HfZr2N in No. 36, (100) surface, 8.0 Å thick layer | r2SCAN | work function 3.06 eV
Y2Sc2Cu4O4TeSe3 in I4mm | SCAN (remark: doubtful: it includes the strain energy of another functional's geometry) | formation energy -2.07 eV/atom
Bi4CN35 in No. 1 | r2SCAN+D3(BJ) | lattice constant a 7.510 Å | lattice constant b 8.749 Å | lattice constant c 10.00 Å
Ca2Zn3 in No. 127 | SevenNet-0 (machine-learned potential) (remark: doubtful: it relaxed to a cell whose proportions differ from the given one's by over 8%) | volume 23.6 Å³/atom
AgSn4 in C2/m | SCAN+rVV10 | density of states within about 0.4 eV of the Fermi level 0.418 states/eV per atom
SnGe5Si2 in P3m1, Ga substituting for Si (site 4 of 4), 1 in 12 | r2SCAN | substitution energy -0.32 eV
Nb2Co3Sn in No. 194 | HSE06 (remark: doubtful: it includes the strain energy of another functional's geometry) | formation energy 0.28 eV/atom
BiAlO3, (100) slab, around 8 Å in thickness, indices relative to the ordered structure's axes | HSE06 | electron affinity 2.65 eV